tetragonal VFe3Ni12 (P4/mmm) was studied in r2SCAN, where its shear modulus equals 108 GPa and its Young's modulus equals 279 GPa. rhombohedral NaLuTe2 (R-3m) was studied in HSE06, where its theoretical least direct gap equals 3.23 eV and its theoretical band gap with spin-orbit coupling equals 1.55 eV. rhombohedral Pd4Zn (R-3m) was studied in r2SCAN, where its shear modulus equals 58 GPa and its Young's modulus equals 155 GPa. Within r2SCAN, tetragonal Ba6Al2O8(O2) (I4/m) is found to have a volume of 17.6 Å³ per atom.